In the lab, unstrained ScN (Fm-3m) shows a Debye temperature of 721 K. Within DFT (PBEsol), ScN (Fm-3m) (on the lattice of TiN) is found to have a Poisson's ratio (Voigt–Reuss–Hill average) of 0.256, a longitudinal sound velocity v<sub>l</sub> (polycrystalline) of 11.91 km/s, a v<sub>t</sub> (polycrystal) of 6.819 km/s and an elastic Debye temperature θ<sub>D</sub> of 1073 K. cubic RbPbBr<sub>3</sub> (Pm-3m) was studied in DFT (PBE), where its Poisson's ratio (Voigt–Reuss–Hill average) equals 0.324, its longitudinal sound velocity v<sub>l</sub> (polycrystalline) equals 2.632 km/s, its v<sub>t</sub> (polycrystal) equals 1.343 km/s and its elastic Debye temperature θ<sub>D</sub> equals 128.2 K.